Task: estimate the PBEsol ΔSCF on HSE06 geometries result for an O atom (bonded to 1 H at 0.97 Å and 2 In at 2.10 to 2.22 Å; bonded to the added H; 5.8 Å into the amorphous In2O3 from the interface) at an O vacancy with added 2 H (charge +4; 5.2 Å into the amorphous In2O3 from the interface) in a stack of amorphous HfO₂/amorphous In₂O₃ heterostructure (remark: atoms' shifts narrowly missed their lab check; one small model of the interface; includes a wider rearrangement of the stack; an unsure alignment; the passivant doesn't stay bonded at the defect).
Answer: O 1s CLS vs. the same atom with the defect absent 1.44 eV, contribution of initial-state effects to the oxygen 1s XPS shift compared with the same atom without the defect 0.67 eV and final-state (screening) contribution to the O 1s binding energy shift relative to the same atom in the defect-free structure 0.77 eV

Q: What does rev-vdW-DF2 give for an ordered monolayer of the thiol C7H8S (R-SH → RS* + H*, R = benzyl, H* on a surface anion) on bare rutile TiO2(110) (3.49 molecules per nm², 2 per cell) (remark: this kind of calculation missed its lab check; sensitive to the slab's thickness; such changes were mostly too negative; protons moved, so the layer isn't quite the equation's product)?
A: The work function shift relative to the uncoated surface, from the vacuum potential step in the absence of band bending is -1.22 eV.

Task: estimate the HSE06 hybrid DFT result for a substitutional rhodium impurity at the hafnium site in ordered Hf₀.₅Zr₀.₅O₂ (Pc) (total spin moment of 1 μB in the -2 charge state and 0 μB in the -3 charge state, with a metastable structure in the -3 charge state) (remark: a lower electronic state was found; the host also self-traps holes; such energies were too low in their lab check).
Answer: classical (Franck-Condon) emission energy for radiative hole capture at charge -3 3.29 eV

Q: What does RPBE//rev-vdW-DF2 give for NH2 adsorbed on Mo(321) precovered with 7.2 Cl per nm² (1.11 nm² cell) (remark: the same calculation in rev-vdW-DF2 missed its lab check on clean surfaces)?
A: The formation energy w.r.t. NH₃(g) + H₂(g) is -0.67 eV and the coverage-induced change in adsorption energy from the clean surface (positive if weaker) is 0.64 eV.

Q: What does rev-vdW-DF2 give for the band of the antisymmetric N-C stretch of CH3 bonded to N (mixed with the rock of CH3 bonded to N; the lower in wavenumber of 2 such; one mode per cell) at the reacting site after the step SiMe2(NMe2)2 → SiMe2(NMe2)* + NMe2* on bare monoclinic HfO2(-111) (1.3 nm² cell) (remark: the product may have lower forms)?
A: The mean length of the bonds involved in the stretch is 1.483 Å.

Task: estimate the r2SCAN-D4/SMD//B3LYP-D4 result for In–As bond scission in In(OH)₂(H₂O)-AsH₂, a molecular model of InAs, via acidic hydrolysis with H₃O⁺ in water (hydrolysis, 1 extra explicit water, 1 M etchant) (remark: this method missed its lab check; the change with temperature is unreliable; the metal has fewer neighbors than in many solids, so may react far more easily than its film; the metal may hold too few waters; with so few waters the barrier may be far off; ωB97M-V's barriers on metals are below measured ones).
Answer: base-10 logarithm of the per-bond Eyring rate in s⁻¹ at 80 °C and an etchant concentration of 1 mol L⁻¹ -2.4 and base-10 logarithm of the per-bond Eyring rate in s⁻¹ at 160 °C and an etchant concentration of 1 mol L⁻¹ -0.2

Q: What does DD-r2SCAN give for Si on As's site next to Si on As's site in zinc-blende GaAs (F-43m) (in its lowest form at each charge)?
A: The ΔV_rel (q = -1, EF = EV) is -1.6 Å^3, the trace of the relaxation volume tensor for q = -1, EF at the CBM is -19.8 Å^3, the lowest (most negative or least positive) strain derivative of the formation energy among defect orientations, (001) biaxial tension, charge state -1, Fermi level at the valence band maximum is -9 meV/%, the max. slope of formation energy vs. (001) biaxial tensile strain across orientational variants of the defect, q = -1, EF = VBM is 42 meV/%, the strain sensitivity of the defect formation energy under [110] uniaxial tensile stress, signed minimum over orientations (q = -1, Fermi level at VBM) is -15 meV/% and the maximum strain derivative of the defect formation energy over orientations, uniaxial tension along [110], charge state -1, Fermi level at the VBM is 56 meV/%.

Q: What does optB88-vdW//rev-vdW-DF2 give for CH₃CH₂CHC adsorbate on Ni₂Al₃(101̄1), Al-terminated (remark: the same calculation in rev-vdW-DF2 missed its lab check)?
A: The formation energy w.r.t. CH₄(g) + H₂(g) is 2.64 eV.

Q: What does HSE06 ΔSCF give for an O atom (bonded to 2 Hf at 1.89 to 2.01 Å with an angle of 116°; 2.7 Å from the defect's centre; 0.3 Å into the monoclinic HfO2 from the interface) at interstitial H (charge -1; 0.4 Å into the monoclinic HfO2 from the interface) in a stack of monoclinic HfO2(001) on amorphous SiO2 (remark: atoms' shifts narrowly missed their lab check; one small model of the interface)?
A: The O 1s CLS vs. the same atom with the defect absent is -0.50 eV.

Task: estimate the r2SCAN meta-GGA result for an O atom (bonded to 3 Ga; 3.25 Å from the defect) at an O vacancy with one H 3.9 Å away (charge -1; as H on metal; the missing O was bonded to 2 Ga and 2 Zn; the metals nearest to the vacant site are Ga at 1.4 Å, Ga at 1.7 Å, Ga at 2.1 Å, Ga at 3.0 Å and Ga at 3.6 Å) in amorphous Ga-Zn-O with Ga:Zn = 5:1 (remark: not checked against measurements; a learned potential made the glass; metals trap two of the electrons; without the cell's charged background, about 0.2 eV higher per unit of positive charge; with the core hole its sign may differ).
Answer: O 1s binding energy shift in the initial-state approximation, relative to the O mean in the pristine film -0.69 eV and O 1s BE shift (initial state only, same atom, defective minus pristine) -0.60 eV

Task: estimate the transition-state theory on r2SCAN+rVV10 result for the etch step (*GeH)(*Si)2Si(OH) + HBr(g) → (*GeH)(*Si)SiBr(OH) + *SiH (HBr breaking the Si-Si back bond) on Si0.5Ge0.5(100), with OH on each dimer's Si and H on its Ge, on alternate sides of the row (at a site where one Si atom starts bonded to O at 1.66, Si at 2.35, Si at 2.37, Ge at 2.47 Å, 1.22 nm² cell) (remark: this method missed its lab check on barriers; a lower path may exist; one random arrangement of the alloy; other bonds change too).
Answer: lg(r/s⁻¹) per free surface site at 25 °C, starting from the gas at a pressure of 1 Torr -13.3, lg(r/s⁻¹) per free surface site at 250 °C, starting from the gas at a pressure of 1 Torr -6.4, lg(r/s⁻¹) per free surface site at 600 °C, starting from the gas at a pressure of 1 Torr -2.7, log10 of the first-order rate constant in s⁻¹ for reaction of the adsorbed reactant at 25 °C -10.2, log10 of the first-order rate constant in s⁻¹ for reaction of the adsorbed reactant at 250 °C -0.4 and log10 of the first-order rate constant in s⁻¹ for reaction of the adsorbed reactant at 600 °C 4.9

Task: estimate the HSE06 hybrid DFT result for a vacant indium site paired with a substitutional silicon impurity at the indium site in zincblende InP (F4̄3m) (charge -1, spin 1/2, about C1 symmetry, nucleus: P with 3 In at 2.51 to 2.53 Å, 3.95 Å from the atom with the most spin).
Answer: local spin population from Voronoi analysis 0.026 electrons, Ns↑ − Ns↓ in the atom's PAW sphere 0.003 electrons and net p-electron spin within the atom's projector augmented-wave sphere 0.013 electrons